First-principles data

At the transition-state theory on rev-vdW-DF2//r2SCAN+rVV10 level, the reaction SiH2(NEt2)2 → SiH2(NEt2)2* (between the inhibitors; SiH2(NEt2)2 = bis(diethylamino)silane) at a full inhibitor layer of (dimethylamino)trimethylsilane (bound by SiMe3(NMe2) → SiC5H14N* + ½ H2; 1.9 per nm²) on bare Ru(0001) (1.57 nm² cell, gas at 10 Pa) (remark: not checked against measurements; from a constrained structure, not a true saddle; the inhibitors move aside, over an unknown barrier; the top may be a constrained point on the way into the layer; with estimated vibrations) shows a lg(k/s⁻¹) for the reaction starting from the adsorbed state, 250 °C of 5.0.
According to r2SCAN+rVV10, an isolated CO molecule on a freestanding monolayer of hexagonal BN with a four-atom nanopore (one nitrogen atom and its three neighbors missing) whose 6 rim atoms are replaced by oxygen (physisorbed) has an out-of-plane distance of the mass center from the middle plane of the sheet of 2.38 Å, a lateral center-of-mass offset from the defect center of 0.18 Å, an angle between the line from the molecule's O to its C and the normal that points away from the sheet of 87 degrees, a Bader net charge Q$_{mol}$ on the molecule of 0.00 e, a d$_{min}$(C_mol–B_sheet) of 3.30 Å and a d$_{min}$(C_mol–O_sheet) of 3.15 Å.
At the r2SCAN+rVV10//rev-vdW-DF2 level, the reaction H$_2$O* + I* → HI* + OH* on the Al/Rh-terminated RhAl(110) surface (remark: not checked against measurements) shows an energy of reaction with all species adsorbed separately of 1.26 eV.
According to ωB97M-V//ωB97X-D3(BJ), the gas-phase dissociation SiMe3(OAc) → SiMe3 + OAc (remark: not checked against measurements) has a D_0 of 5.41 eV.
According to r2SCAN, a silicon–nitrogen divacancy in beta-silicon nitride (N sublattice position coordinated by 3 Si atoms, mean separation 1.74 Å, total spin magnetization 0 μB (charge state -1), 1 μB (charge state -2), metastable state of the -2 defect) (remark: one charge is never the lowest (negative U); from an extrapolated curve; such values missed their lab check) has a Franck–Condon shift d$_{FC}$ in charge state -1, from the geometry of charge state -2 of 1.63 eV.
According to rev-vdW-DF2, a single boron solute atom on a substitutional site 1.8 Å below the (100) surface of rhodium (B displaced from the lattice site after relaxation) (remark: this method missed its lab check on pure metals) has a substitutional impurity formation energy (μ_B set by gaseous BH$_3$ minus 3/2 H$_2$, μ_Rh by bulk solid Rh) of -0.71 eV and an energy of segregation from the corresponding site 3.7 Å deep to this site (negative if favorable) of -0.92 eV.
At the ωB97M-V/SMD//B3LYP-D4 with 12 explicit outer waters level, the aqueous equilibrium [Sn(H2O)6]⁴⁺ + Cl⁻ ⇌ [SnCl(H2O)5]³⁺ + H2O (remark: this method missed its lab check; the method's mean absolute error on like measurements is 1.8 log units) shows a log10 of the stability constant at 25 °C of 4.9 and a standard Gibbs free energy of reaction at 25 °C of -27.8 kJ/mol.
At the ωB97M-V//ωB97X-D3(BJ) level, the gas-phase dissociative ionization e⁻ + SnMeCl3 → SnCl3⁺ + CH3 + 2 e⁻ (remark: not checked against measurements) shows a 0 K thermochemical threshold energy of 11.59 eV.
According to PBEsol on r2SCAN+rVV10 geometries, a free-standing (100) slab of tetragonal (P42/nmc) HfO$_2$ with 6 cation layers (indices based on a 3.6 × 3.6 × 5.2 Å unit cell, bare surfaces) (remark: not checked against measurements; the film left that phase as it relaxed, and what it became depends on the search) has a slab energy in excess of the bulk crystal divided by the total area of both surfaces of 1.203 J/m^2, an excess energy over the monoclinic bulk crystal (space group P21/c) of 594.8 meV per cation and an abs. face-to-face vacuum-level offset of 0.00 eV.
At the PBEsol at r2SCAN's lattice level, a Ga vacancy defect adjacent to a F dopant on a N site in hexagonal gallium nitride (charge -1, Cs symmetry, atom: the defect's F, with 3 Ga as neighbours) shows an Einstein wavenumber ν̃_E in the stiffest direction with the remaining atoms held fixed (supercell of 72 sites, one k-point) of 292 cm⁻¹.
According to r2SCAN, the 13 O atoms (those within 4 Å of the defect) at an O vacancy holding one H (charge +1; as H on metal; the missing O was bonded to 1 In, 1 Ga and 1 Zn; nearest metals Ga at 2.0 Å, In at 2.1 Å, Zn at 2.7 Å, In at 3.1 Å and Ga at 3.4 Å) in a-InGaZnO$_4$ obtained at a quenching rate of 270 K ps⁻¹ (remark: not checked against measurements; a learned potential made the glass; without the cell's charged background, about 0.2 eV higher per unit of positive charge) has a mean initial-state O 1s core-level shift (CLS) in binding energy vs. the same atoms without the defect of 0.14 eV.
At the B2GP-PLYP-D3(BJ)//ωB97X-D3(BJ) level, the gas-phase dissociative electron attachment e⁻ + SeH(tBu) → SeH + tBu⁻ (remark: not checked against measurements) shows a 0 K thermochemical threshold energy of 2.63 eV.
At the ωB97M-V//ωB97X-D3(BJ) level, gaseous GaH(OSiMe3) (name: hydrido(trimethylsiloxo)gallium) (remark: not checked against measurements) shows an adiabatic electron affinity E$_{ea}$ of 1.73 eV.
According to r2SCAN, Ta migration by the vacancy mechanism in RuAl [Pm-3m] (on Al's site, paired with a vacancy of Al) (remark: not checked against measurements; activation energies built on it missed their lab check) has a migration barrier in all three dimensions of 4.33 eV and a highest saddle-point energy for solute jumps, relative to the most stable solute–vacancy pair of 4.33 eV.
According to r2SCAN+rVV10, near-interface Si dangling bond (back bonds: 2 N, 1 O) in Si$_4$O$_5$N$_2$ on Si(001) (4.1 Å into the amorphous Si4O5N2 from interface 1, total charge 0, reaction: Si-H + HF → Si-F + H2) (remark: one path at one site in one model; an end point may not be fully relaxed; more than one step, with one saddle converged; not checked against measurements) has a transition-state energy E$_{TS}$ referenced to the isolated neutral passivated dangling bond and HF(g) of 0.52 eV.
At the r2SCAN+rVV10 level, interstitial vanadium inside the layer in free-standing monolayer 2H-MoS2 (remark: the same atoms are lower as another defect; not checked against measurements) shows a formation enthalpy of the neutral defect with respect to bcc V of 3.47 eV.
At the RPBE level, O at the Al/TiN coincidence phase boundary with (111) planes facing each other and Ti-terminated TiN (interfacial solute density of one atom per 0.90 nm², 13:12 surface cells in coincidence at 16.1°, TiN side strained by -1.7% and -1.7%) (remark: not checked against measurements; an idealized interface, with no sites tried inside the TiN) shows a minimum segregation energy over all sites, relative to an interstitial site in bulk Al (negative if bound) of -0.27 eV.
At the RPBE on rescaled rev-vdW-DF2 geometries level, C in place of one Ir atom 2.2 Å below the Ir(111) surface (C relaxes off the site) (remark: the same calculation in rev-vdW-DF2 missed its lab check on pure metals) shows a C-on-Ir formation energy E$_{form}$ (chemical potentials: gas-phase CH$_4$ − 2 H$_2$ for C, elemental solid for Ir) of 3.63 eV and an energy of segregation from the corresponding site 4.4 Å deep to this site (negative if favorable) of -0.98 eV.
At the r2SCAN+rVV10 level, an isolated slab with 6 metal-atom layers built from bulk P21/c ZrO$_2$ in the (100) orientation (double-sided NH$_3$ adsorption, 2 per side per 28 Å² cell) (remark: not checked against measurements; sensitive to the arrangement of H) shows an abs. face-to-face vacuum-level offset of 0.00 eV and a ΔIP vs. bare film (bulk VBM reference, mean of both surfaces) of -3.29 eV.
At the harmonic transition-state theory on rev-vdW-DF2 level, the surface reaction CH$_3$Cl* → CH$_3$* + Cl* on the Ni-terminated δ-Ni$_2$Si(100) surface (axes b < a < c) (remark: this method missed its lab check on barriers) shows a log10 of the forward rate constant in s⁻¹ at 200 °C of 5.5, a log10 of the forward rate constant in s⁻¹ at 300 °C of 6.7, a log10 of the forward rate constant in s⁻¹ at 400 °C of 7.5, a log10 of the reverse rate constant in s⁻¹ at 300 °C, per site at unit coverages of -2.0 and a log10 of the reaction probability per gas-surface collision at 300 °C of -2.1.
At the r2SCAN level, a N vacancy defect adjacent to a Zr dopant on an Al site in wurtzite aluminum nitride [P6$_3$mc, #186] (lowest formation energy configuration for each q) (remark: not checked against measurements) shows a transition level ε(1+/0) measured from the VBM of 2.70 eV, a rate of change with pressure of E$_T$ − E$_V$ for the (+1/0) level of 3 meV/GPa and a pressure coefficient of the (+1/0) transition level relative to the conduction band, as depth below the CBM of 39 meV/GPa.
According to PBE0-D3(BJ)//ωB97X-D3(BJ), the gas-phase dissociative ionization e⁻ + InMe2(nBu) → InMe(nBu) + CH3⁺ + 2 e⁻ (remark: not checked against measurements) has a 0 K thermochemical threshold energy of 12.61 eV.
According to LAK on r2SCAN geometries, an O atom (bonded to 2 In and 2 Ga; 3.92 Å from the defect) at an O vacancy (charge 0; the missing O was bonded to 1 In and 2 Ga; nearest metals In at 1.6 Å, Ga at 1.7 Å, Ga at 2.1 Å, Ga at 3.5 Å and Ga at 3.7 Å) in amorphous indium gallium zinc oxide with an atomic ratio of In:Ga:Zn = 1:2:1 (remark: such values missed their lab check; a learned potential made the glass) has an oxygen-17 quadrupolar coupling C_Q of -1.75 MHz.
At the HSE06+rVV10 on r2SCAN+rVV10 geometries level, single Au atom on suspended single-layer 1T-ZrS$_2$ with one V_S in the top face (relaxed adsorption geometry, approach from above, periodic sheet of 47 atoms) (remark: the spin state depends on the k-mesh) shows a highest occupied molecular orbital (HOMO) energy with respect to the vacuum on the atom's side of the sheet of -5.24 eV and a LUMO energy relative to the vacuum level on the atom's side of -4.95 eV.